First-principles data

Crystal; Case; Method; Remark; Result
Si(100)(2×1) with two F atoms per dimer (one on each Si); "etch step (*Si)CF3 + HF(g) → *SiF + CHF3(g) (HF breaking the last C-Si back bond; once the site has reacted with 2 F2; C in place of the reacting Si atom), 1.18 nm² cell"; HSE06-D3(BJ)//r2SCAN+rVV10; not checked against measurements; E_ads of the reactant (negative if bound) -0.25 eV
(101)-oriented SiO₂ in the alpha-cristobalite phase with 4.9 surface F atoms per nm²; "etch step (*O)2SiF2 + CH3F(g) → (*O)SiF3 + *OCH3 (CH3F breaking the Si-O back bond; once the site has reacted with 1 HF), 1.63 nm² cell"; r2SCAN+rVV10; not checked against measurements; "E_ads of the reactant (negative if bound) -0.30 eV; product energy relative to the separated reactants -0.38 eV; relative energy of the product at the best site found (separated reactants as zero) -0.49 eV"
2×1-reconstructed Ge(001), otherwise H-terminated; reaction Si2H6(g) → Si2H5* + H* (dissociative adsorption) at the two atoms of one dimer (bare Ge and bare Ge), 2.56 nm² cell; HSE06-D3(BJ)//r2SCAN+rVV10 with a ωB97M-V cluster correction; not checked against measurements; "reactant adsorption energy (negative if bound) -0.62 eV; reaction energy from separated reactants to product -1.91 eV"
2×1-reconstructed Si(001), otherwise H-terminated; reaction SiHCl3(g) → SiHCl2* + Cl* (dissociative adsorption) at neighbouring atoms of two dimers in one row (bare Ge and bare Ge), 2.36 nm² cell; RPBE//r2SCAN+rVV10; not checked against measurements; "reactant adsorption energy (negative if bound) 0.25 eV; reaction energy from separated reactants to product -1.12 eV"